Calculated properties

We ran ωB97X-D3(BJ) on gaseous pyridazine⁻ (doublet, anion of: pyridazine) (remark: more diffuse functions might bind the anion more; the ion is at best metastable) and found that its shortest C–H bond distance is 1.085 Å, its longest bonded C–H distance is 1.093 Å, its shortest bond distance r(C–C) is 1.384 Å, its C-C bond length (max.) is 1.437 Å, its bond length r(C-N) is 1.333 Å and its N–N distance is 1.405 Å.